SnGe3Si9C in Cm by PET-OMat-S (machine-learned potential) → G_VRH 52.13 GPa, VRH-averaged elastic modulus E 128.2 GPa, highest Γ-point phonon frequency of the simulation cell 688.7 cm⁻¹, formation energy referenced to the Cm phases of Ge4Si9C and Sn4Si9C 9.445 meV atom⁻¹, ν_VRH 0.229, polycrystalline longitudinal sound velocity 6.463 km/s
HfNiGe in F-43m by SevenNet-l3i5 (machine-learned potential) → G_VRH 37.16 GPa, VRH-averaged elastic modulus E 102.2 GPa, c11 196.6 GPa, c12 105.1 GPa, c44 32.33 GPa, ν_VRH 0.374
AgCu5 in Amm2 by MACE-MPA-0 (machine-learned potential) → G_VRH 38.24 GPa, VRH-averaged elastic modulus E 103.7 GPa, ν_VRH 0.356, polycrystalline longitudinal sound velocity 4.363 km/s, polycrystalline shear wave velocity 2.065 km/s, θD from the mean sound velocity 293.2 K
Bi2Sb4SeTe8 in Cm by PET-OMat-S+D3(BJ) (machine-learned potential) → G_VRH 17.06 GPa, VRH-averaged elastic modulus E 43.61 GPa, ν_VRH 0.278
La4Cu8As5P in C2 by PET-OMat-S (machine-learned potential) → G_VRH 28.80 GPa, VRH-averaged elastic modulus E 77.19 GPa, highest Γ-point phonon frequency of the simulation cell 303.9 cm⁻¹, formation energy referenced to the I-4m2 phases of La2Cu4P3 and La2Cu4As3 5.408 meV atom⁻¹, ν_VRH 0.340, polycrystalline longitudinal sound velocity 4.117 km/s
Y2CrMoCSi2 in Cm by PET-OMat-S (machine-learned potential) → G_VRH 72.09 GPa, VRH-averaged elastic modulus E 183.8 GPa, ν_VRH 0.275, polycrystalline longitudinal sound velocity 6.443 km/s, polycrystalline shear wave velocity 3.591 km/s, θD from the mean sound velocity 465.6 K
La4IrRh3Au2 in Cm by MACE-MPA-0 (machine-learned potential) → G_VRH 23.34 GPa, VRH-averaged elastic modulus E 63.90 GPa, highest Γ-point phonon frequency of the simulation cell 139.4 cm⁻¹, formation energy referenced to the Cmmm phases of La2Rh2Au and La2Ir2Au 0.101 meV atom⁻¹, ν_VRH 0.369, polycrystalline longitudinal sound velocity 3.313 km/s
ordered Hg0.75Zn0.25Te in I-42m by SevenNet-0 (machine-learned potential) → G_VRH 10.06 GPa, VRH-averaged elastic modulus E 27.64 GPa, c11 44.50 GPa, c12 32.42 GPa, c13 32.72 GPa, c33 44.06 GPa
ZrTiCu in P4/nmm by PET-OMat-S (machine-learned potential) → G_VRH 34.12 GPa, VRH-averaged elastic modulus E 92.28 GPa, c11 122.1 GPa, c12 94.62 GPa, c13 84.80 GPa, c33 173.2 GPa
SrSiO3 in R-3m by rigid-ion Morse (force field) → G_VRH 70.08 GPa, VRH-averaged elastic modulus E 181.9 GPa, c11 251.0 GPa, c12 114.7 GPa, c13 52.40 GPa, c33 420.2 GPa
TaCu2Zn3 in P4/mmm by PET-MAD-S 1.6 (machine-learned potential) → G_VRH 49.13 GPa, VRH-averaged elastic modulus E 131.3 GPa, c11 166.8 GPa, c12 113.7 GPa, c13 122.3 GPa, c33 149.3 GPa
BaAg2SnTe2SSe in P1 by MACE-MPA-0 (machine-learned potential) → G_VRH 9.16 GPa, VRH-averaged elastic modulus E 24.11 GPa, highest Γ-point phonon frequency of the simulation cell 295.8 cm⁻¹, ν_VRH 0.316, polycrystalline longitudinal sound velocity 2.474 km/s, polycrystalline shear wave velocity 1.284 km/s
AgZnInTe3 in Cm by PET-OMat-S (machine-learned potential) → G_VRH 14.41 GPa, VRH-averaged elastic modulus E 38.29 GPa, ν_VRH 0.329, polycrystalline longitudinal sound velocity 3.179 km/s, polycrystalline shear wave velocity 1.605 km/s, θD from the mean sound velocity 166.7 K
Cs2RbAg3As2 in R-3m by PET-MAD-S 1.6+D3(BJ) (machine-learned potential) → G_VRH 5.53 GPa, VRH-averaged elastic modulus E 15.32 GPa, c11 34.12 GPa, c12 14.17 GPa, c13 15.10 GPa, c33 45.84 GPa
ordered V2Al0.5Ga2.5 in P1 by PET-MAD-S 1.6 (machine-learned potential) → G_VRH 67.65 GPa, VRH-averaged elastic modulus E 171.5 GPa, highest Γ-point phonon frequency of the simulation cell 328.6 cm⁻¹, formation energy referenced to the C2/m phases of V2Al3 and V2Ga3 -2.477 meV atom⁻¹, ν_VRH 0.268, polycrystalline longitudinal sound velocity 5.620 km/s
chalcopyrite-type ZnSiP2 by HSE06 hybrid DFT → G_VRH 57.82 GPa, VRH-averaged elastic modulus E 143.4 GPa, c11 146.3 GPa, c12 61.16 GPa, c13 67.30 GPa, c33 144.2 GPa
K2AlGaSe4 in C2 by PET-OMat-S+D3(BJ) (machine-learned potential) → G_VRH 11.09 GPa, VRH-averaged elastic modulus E 27.83 GPa, highest Γ-point phonon frequency of the simulation cell 379.9 cm⁻¹, formation energy referenced to the C2/c phases of KGaSe2 and KAlSe2 1.938 meV atom⁻¹, ν_VRH 0.255, polycrystalline longitudinal sound velocity 3.082 km/s
Rb2SnZn2Te4 in C2/m by PET-MAD-S 1.6 (machine-learned potential) → G_VRH 12.94 GPa, VRH-averaged elastic modulus E 32.16 GPa, ν_VRH 0.243, polycrystalline longitudinal sound velocity 2.756 km/s, polycrystalline shear wave velocity 1.606 km/s, θD from the mean sound velocity 163.3 K
CsRbMgCrH6 in P3m1 by HSE06 hybrid DFT → G_VRH 11.71 GPa, VRH-averaged elastic modulus E 29.35 GPa, formation energy referenced to the P-3m1 phases of Cs2MgCrH6 and Rb2MgCrH6 2.274 meV atom⁻¹, ν_VRH 0.253, polycrystalline longitudinal sound velocity 3.469 km/s, polycrystalline shear wave velocity 1.995 km/s
Zn2ZrSn3O10 in Cm by SevenNet-0 (machine-learned potential) → G_VRH 44.69 GPa, VRH-averaged elastic modulus E 120.9 GPa, highest Γ-point phonon frequency of the simulation cell 687.5 cm⁻¹, ν_VRH 0.352, polycrystalline longitudinal sound velocity 5.938 km/s, polycrystalline shear wave velocity 2.834 km/s
YScTa2Ir4SbP3 in Pm by PET-OMAD-S (machine-learned potential) → G_VRH 55.69 GPa, VRH-averaged elastic modulus E 149.2 GPa, highest Γ-point phonon frequency of the simulation cell 317.6 cm⁻¹, formation energy referenced to the Pm phases of YScTa2Ir4Sb4 and YScTa2Ir4P4 16.20 meV atom⁻¹, ν_VRH 0.339, polycrystalline longitudinal sound velocity 4.533 km/s
ordered ReSe0.5Te1.5 in P-1 by SevenNet-0+D3(BJ) (machine-learned potential) → G_VRH 10.39 GPa, VRH-averaged elastic modulus E 28.90 GPa, ν_VRH 0.391
Fe4Ni5 in I4/mmm by MACE-MPA-0 (machine-learned potential) → G_VRH 77.75 GPa, VRH-averaged elastic modulus E 204.0 GPa, c11 302.1 GPa, c12 85.13 GPa, c13 154.7 GPa, c33 235.4 GPa
CaRhBi2 in P4/nmm by MACE-MPA-0 (machine-learned potential) → G_VRH 18.92 GPa, VRH-averaged elastic modulus E 48.98 GPa, c11 75.14 GPa, c12 36.10 GPa, c13 25.39 GPa, c33 47.72 GPa